Computed values

With DFT-HSE06, we obtain for monoclinic In4P6N12S in Cm an ε_inf of 5.23, a refr. index of 2.29, a linear birefringence of 0.096, a normal-incidence reflectivity from ε_∞ of 0.153 and a clamped-ion polarisability of 43.4 Å³ per formula unit.
Calculations on monoclinic NaCuO2 in C2/m with r²SCAN with spin–orbit coupling (remark: The undoped crystal's own electrons and holes change the coefficient by 10 μV/K or more up to 10¹⁸ per cm³ at 600 K and up to 10¹⁹ at 900 K, and the second set's often at heavier doping and lower temperature too. Those values, of which some even have their sign reversed, hang on the gap, and on giving electrons and holes the same relaxation time. r2SCAN usually makes a gap too narrow. HSE06 gives these bands a gap of 2.52 eV) yield an intrinsic Seebeck coefficient at 600 K with DOS scattering of -707 μV K⁻¹ and an intrinsic Seebeck coefficient at 900 K with DOS scattering of -474 μV K⁻¹.
Calculations on orthorhombic BaIrIn2 in Cmcm with DFT-r2SCAN yield a ρ (I ∥ a) at 300 K of 26 μΩ·cm, a 300 K resistivity in the b direction of 75 μΩ·cm and a c-axis resistivity at 300 K of 32 μΩ·cm.
With DFT-r2SCAN, we obtain for tetragonal Hf3GeO8 in I-42m an average electronic dielectric constant of 4.50, a mean static relative permittivity ε_s of 21.8, an average polar optical phonon (POP) energy of 67 meV and a mean phonon energy of 48 meV.
Calculations on triclinic Li2CuW2O8 in P-1 (temperature: 600 K) with DFT-r2SCAN yield an a-axis lattice thermal conductivity of a single 100 nm grain of 2.3 W m⁻¹ K⁻¹, a b-axis lattice thermal conductivity of a single 100 nm grain of 2.5 W m⁻¹ K⁻¹ and a phonon thermal conductivity in the c direction inside one 100 nm grain of 2.1 W m⁻¹ K⁻¹.
With r²SCAN+U, we obtain for HoCrTeO6 in P-31c a √⟨u²⟩ per Cartesian component for Ho at 0 K of 0.031 angstrom, a √⟨u²⟩ per Cartesian component for Cr at 0 K of 0.036 angstrom, a √⟨u²⟩ per Cartesian component for Te at 0 K of 0.028 angstrom and a √⟨u²⟩ per Cartesian component for O at 0 K of 0.053 angstrom.
With DFT-r2SCAN, we obtain for tetragonal SrRhGe3 in I4mm a percent change in lattice parameter a per 1% change in volume of 0.36 and a percentage change in lattice constant c for a volume change of 1% of 0.29.
With r²SCAN+U, we obtain for monoclinic BaV4O9 in P2/c (temperature: 300 K) a 3rd-order/2nd-order force ratio in percent for thermal displacements with classical statistics of 16, a Γ_4ph as a percentage of Γ_total for heat-carrying phonons of 8 and a percentage of lattice thermal conductivity from wave-like tunnelling of 12.
With DFT-r2SCAN, we obtain for orthorhombic GaO in Imm2 (temperature: 600 K) a 3rd-order/2nd-order force ratio in percent for thermal displacements with classical statistics of 24, a Γ_4ph as a percentage of Γ_total for heat-carrying phonons of 17 and a percentage of lattice thermal conductivity from wave-like tunnelling of 1.
With r²SCAN+rVV10, we obtain for monoclinic Cs3Sr2PaS6 in C2/m a √⟨u²⟩ per Cartesian component for Cs at 298 K of 0.140 angstrom, a √⟨u²⟩ per Cartesian component for Sr at 298 K of 0.103 angstrom, a √⟨u²⟩ per Cartesian component for Pa at 298 K of 0.084 angstrom and a √⟨u²⟩ per Cartesian component for S at 298 K of 0.106 angstrom.
Calculations on LuCuO2 in R-3m with DFT-r2SCAN yield a √⟨u²⟩ per Cartesian component for Lu at 0 K of 0.032 angstrom, a √⟨u²⟩ per Cartesian component for Cu at 0 K of 0.051 angstrom and a √⟨u²⟩ per Cartesian component for O at 0 K of 0.053 angstrom.
Calculations on chalcopyrite InAlAs2 with r²SCAN and r²SCAN+rVV10 (remark: signs depend on the cell's orientation) yield an electrooptic constant r63 of -2.22 pm/V and an electrooptic constant r41 of -1.97 pm/V.
With DFT-r2SCAN, we obtain for delta′-SrSiO3 a main Raman peak position of 609 cm⁻¹, a percentage contribution of the strongest mode to the total integrated Raman intensity of 16, a scattering efficiency of the strongest Raman line of 19 ×10⁻⁹ per cm per sr, a Raman efficiency summed over all modes of 120 ×10⁻⁹ per cm per sr and an average electronic dielectric constant of 2.83.
With DFT-r2SCAN, we obtain for tetragonal Ba3In2O5Se in P4/mmm an E_f of -2.34 eV atom⁻¹.
With DFT-r2SCAN, we obtain for cubic Y3Bi5O12 in I-43m (temperature: 300 K) an ω at 50% κ_ph accumulation (100 nm grains) of 33 cm⁻¹ and an ω at 90% κ_ph accumulation (100 nm grains) of 221 cm⁻¹.
Calculations on Ag2SnSiTe4 in Fmm2 with HSE06 with spin–orbit coupling yield a σ_a/τ (undoped, 600 K) of 0.0076 ×10¹⁸ per Ω m s, a σ_a/τ (undoped, 900 K) of 0.14 ×10¹⁸ per Ω m s, an intrinsic electrical conductivity in the b direction divided by the relaxation time at 600 K of 0.0057 ×10¹⁸ per Ω m s, an intrinsic electrical conductivity in the b direction divided by the relaxation time at 900 K of 0.10 ×10¹⁸ per Ω m s, an intrinsic c-axis conductivity per unit relaxation time (σ_c/τ) at T = 600 K of 0.0041 ×10¹⁸ per Ω m s and an intrinsic c-axis conductivity per unit relaxation time (σ_c/τ) at T = 900 K of 0.070 ×10¹⁸ per Ω m s.